monoclinic Ge2Si7C (space group Cm) by DFT-PBEsol → density of states within about 0.4 eV of the Fermi energy 0.072 states/eV per atom
trigonal dimolybdenum carbide (space group P-31m), titanium substitutional on molybdenum (TiMo), 1 in 18 by r²SCAN+SOC → density of states within about 0.4 eV of the Fermi energy 0.585 states/eV per atom
tetragonal HfCrAl6 (space group P4/mmm), neutral missing chromium atom (VCr), 32-atom cell by MS-PBEl → density of states within about 0.4 eV of the Fermi energy 0.321 states/eV per atom, spin polarization P close to the Fermi level -17.61 %, total spin moment per cell 5.394 μ_B, largest atomic spin magnetic moment 2.563 μ_B
half-Heusler MnIrSn by DFT-PBEsol → density of states within about 0.4 eV of the Fermi energy 0.861 states/eV per atom, spin polarization P close to the Fermi level -31.95 %, modulus of rigidity (Hill average) 30.32 GPa, Young's modulus (Voigt–Reuss–Hill average) 84.64 GPa, C11 177.5 GPa, C12 114.2 GPa
tetragonal CaRhBi2 (space group P4/nmm), lead substitutional on bismuth (PbBi) (8-fold site), 1 in 16 by DFT-r2SCAN → density of states within about 0.4 eV of the Fermi energy 0.558 states/eV per atom
tetragonal MnGaGe (space group P4/nmm), zinc substitutional on gallium (ZnGa), 1 in 8 by DFT-HSE06 → density of states within about 0.4 eV of the Fermi energy 0.249 states/eV per atom, spin polarization P close to the Fermi level -0.43 %, total spin moment per cell 29.67 μ_B, largest atomic spin magnetic moment 3.992 μ_B
tetragonal CaScTiPt2 (space group I-4m2) by BEEF-vdW → density of states within about 0.4 eV of the Fermi energy 0.803 states/eV per atom
tetragonal Nb3B2 (space group P4/mbm), nitrogen substitutional on boron (NB), 1 in 12 by DFT-PBEsol → density of states within about 0.4 eV of the Fermi energy 0.294 states/eV per atom
Pd3Au2In2 (space group R-3m), Hg substituting for Au, 1 in 8 by r²SCAN+rVV10 → density of states within about 0.4 eV of the Fermi energy 0.330 states/eV per atom
Zr5TiC6 (space group P-1), F substituting for C (next to 6 Zr), 1 in 18 by DFT-HSE06 → density of states within about 0.4 eV of the Fermi energy 0.137 states/eV per atom
A15 Nb3Si, hafnium substitutional on niobium (HfNb), 1 in 24 by SG4 → density of states within about 0.4 eV of the Fermi energy 1.065 states/eV per atom
γ-titanium aluminide, iron substitutional on aluminum (FeAl), 12.5% Fe by r²SCAN+rVV10 (remark: doubtful: the cells may be in different spin or electronic states, so their differences needn't come from the stated change) → density of states within about 0.4 eV of the Fermi energy 0.662 states/eV per atom
tetragonal cobalt distannide (space group I4/mcm), aluminum substitutional on cobalt (AlCo), 1 in 8 by r²SCAN+rVV10 → density of states within about 0.4 eV of the Fermi energy 0.500 states/eV per atom
trigonal InAl5P4Sb2 (space group P3m1), germanium substitutional on antimony (GeSb) (next to 1 Al and 3 In), 1 in 6 by MS-B86bl → density of states within about 0.4 eV of the Fermi energy 0.059 states/eV per atom
monoclinic Fe3Ni8 (space group C2/m) by HSE12s → density of states within about 0.4 eV of the Fermi energy 0.269 states/eV per atom
CaMg2Cu4 (space group I4/mmm), neutral Ca-on-Mg antisite, 28-atom cell by DFT-r2SCAN → density of states within about 0.4 eV of the Fermi energy 0.370 states/eV per atom